Simulation summary

1. WMoS2Se2 (space group P3m1): LDA (remark: doubtful: it includes the strain energy of another functional's geometry) ΔE<sub>f</sub> -0.85 eV atom⁻¹
2. FeAgGa<sub>2</sub> (space group Amm2): LDA near-Fermi-level density of states (DOS, window half-width ≈ 0.2 eV) 0.639 states/eV per atom, mean magnitude of the group velocity on the Fermi surface 3.236 10⁵ m/s, spin polarization ratio near the Fermi energy -53.95 %, largest local spin magnetic moment μ<sub>spin</sub> 2.208 Bohr magnetons
3. CdAl<sub>2</sub> (space group P-3m1): GGA-PBEsol a-axis lattice constant 2.915 Å, lattice parameter c 7.387 Å, mass density 5.082 g/cc, mean NN distance 2.865 Å
4. In (space group Im-3m): GGA-PBE (remark: doubtful) mean magnitude of the group velocity on the Fermi surface 13.73 10⁵ m/s